DFT results

* trigonal VMoS₂Te₂ [P3m1, trigonal]: r²SCAN+rVV10 density of states within about 0.2 eV of the Fermi energy 0.155 states/eV per atom, spin polarization near E_F -45.30 %, maximum spin magnetic moment on a single atom 0.938 μB
* monoclinic In₄As₃Sb [Cm, monoclinic]: r²SCAN+D4 formation energy -0.31 eV per atom